Computed values

r²SCAN gives SrSbPO6 (P312) (lattice fixed to that of SrSbAsO6) a mean distance to the nearest neighbour of 1.875 Å and a mean distance from the P site to its 6 nearest neighbours of 1.752 Å.
GGA-PBEsol predicts that BaAl2H2 (P-3m1) (remark: doubtful) has a mean distance to the nearest neighbour of 1.918 Å and a mean distance from the Al site to its first shell of neighbours of 1.720 Å.
r²SCAN gives ordered Ge0.25Si0.75 (C2/m) (lattice fixed to that of SnSi3) a mean distance to the nearest neighbour of 2.458 Å and a mean distance from the Ge site to its 4 nearest neighbours of 2.505 Å.
GGA-PBEsol gives LaCuP2 (I-4m2) (lattice fixed to that of YCuP2) a mean distance to the nearest neighbour of 2.421 Å and a mean distance from the La site to its 12 nearest neighbours of 2.960 Å.
r²SCAN gives InGaAl3As5 (Imm2) (lattice fixed to that of InGaAl3P5) a mean distance to the nearest neighbour of 2.390 Å and a mean distance from the As site to its 4 nearest neighbours of 2.407 Å.
r²SCAN predicts that CdPb4S2Se3 (Imm2) (lattice fixed to that of CdHg4S2Se3) has a mean distance to the nearest neighbour of 2.596 Å and a mean distance from the Pb site to its 4 nearest neighbours of 2.672 Å.
r²SCAN predicts that AlB2-type titanium diboride (under uniaxial strain of -2.25% in the [11-20] direction, other dimensions fixed) has a mean distance to the nearest neighbour of 1.931 Å, a shortest distance from Ti to its first shell of neighbours of 2.354 Å and a longest distance from Ti to its first shell of neighbours of 2.377 Å.
GGA-PBEsol predicts that EuPdGe3 (I4mm) (lattice fixed to that of EuNiGe3) has a mean distance to the nearest neighbour of 2.537 Å and a mean distance from the Pd site to its 5 nearest neighbours of 2.398 Å.
r²SCAN gives TiNi2Pb (Fm-3m) (lattice fixed to that of TiNi2Sn) a mean distance to the nearest neighbour of 2.627 Å and a mean distance from the Pb site to its 8 nearest neighbours of 2.627 Å.
r2SCAN+D3(BJ) predicts that 2H-tin disulfide (P-3m1) (applied [0001]–[11-20] shear of +3.6%) has a mean distance to the nearest neighbour of 2.563 Å, a shortest distance from Sn to its first shell of neighbours of 2.563 Å and a longest distance from Sn to its first shell of neighbours of 2.574 Å.
r²SCAN gives alpha-titanium (applied [0001]–[11-20] shear of +3.6%) a mean distance to the nearest neighbour of 2.829 Å, a shortest distance from Ti to its first shell of neighbours of 2.829 Å and a longest distance from Ti to its first shell of neighbours of 2.936 Å.
r²SCAN gives Y2ScAl6 (P6/mmm) (on the lattice of Y2ScGa6) a mean distance to the nearest neighbour of 2.634 Å and a mean distance from the Al site to its 3 nearest neighbours of 2.395 Å.
r²SCAN gives LGSe (P-4m2) (lattice fixed to that of LiGaS2) a mean distance to the nearest neighbour of 2.340 Å and a mean distance from the Se site to its 4 nearest neighbours of 2.343 Å.
r²SCAN gives HgZn3Se2Te2 (P3m1) (under uniaxial strain of +3% in the [11-20] direction, other dimensions fixed) a mean distance to the nearest neighbour of 2.579 Å, a shortest distance from Te to its first shell of neighbours of 2.634 Å and a longest distance from Te to its first shell of neighbours of 2.785 Å.
r²SCAN predicts that In2AlGaB2As6 (P1) (lattice fixed to that of In2AlGaB2P6) has a mean distance to the nearest neighbour of 2.167 Å and a mean distance from the As site to its first shell of neighbours of 2.194 Å.
r²SCAN predicts that MgSn2 (P-62m) (lattice fixed to that of MgIn2) has a mean distance to the nearest neighbour of 3.200 Å and a mean distance from the Sn site to its 12 nearest neighbours of 3.264 Å.
r²SCAN gives KNa2LaI6 (R3) (under biaxial strain of +1.5% in the (0001) plane, other dimensions fixed) a mean distance to the nearest neighbour of 3.237 Å, a shortest distance from Na to its first shell of neighbours of 3.214 Å and a longest distance from Na to its first shell of neighbours of 3.343 Å.
HSE06 predicts that ordered Sc0.8Ga0.2N (I4/m) (lattice fixed to that of Sc4InN5) has a mean distance to the nearest neighbour of 2.245 Å and a mean distance from the Ga site to its 6 nearest neighbours of 2.250 Å.
GGA-PBEsol predicts that Y2Pt3Cu (R-3m) (lattice fixed to that of Y2Ru3Cu) has a mean distance to the nearest neighbour of 2.758 Å and a mean distance from the Pt site to its 6 nearest neighbours of 2.612 Å.
r²SCAN predicts that Sc2VZn (P4/mmm) (lattice fixed to that of Sc2NbZn) has a mean distance to the nearest neighbour of 2.979 Å and a mean distance from the V site to its 12 nearest neighbours of 3.027 Å.
r²SCAN gives AuSn2 (Pnnm) (under biaxial strain of +4.5% in the (010) plane, other dimensions fixed) a mean distance to the nearest neighbour of 2.824 Å, a shortest distance from Au to its first shell of neighbours of 2.824 Å and a longest distance from Au to its first shell of neighbours of 2.825 Å.
HSE06 gives LaBrClI (Pm) (applied [100]–[010] shear of +1.12%) a mean distance to the nearest neighbour of 3.076 Å, a shortest distance from La to its first shell of neighbours of 2.930 Å and a longest distance from La to its first shell of neighbours of 3.541 Å.
r²SCAN gives cadmium indium sulfide (I-42m) (lattice fixed to that of CdIn2Se4) a mean distance to the nearest neighbour of 2.532 Å and a mean distance from the S site to its 3 nearest neighbours of 2.545 Å.
HSE06 gives zinc oxide (under biaxial strain of -3% in the (10-10) plane, other dimensions fixed) a mean distance to the nearest neighbour of 1.937 Å, a shortest distance from Zn to its first shell of neighbours of 1.937 Å and a longest distance from Zn to its first shell of neighbours of 1.950 Å.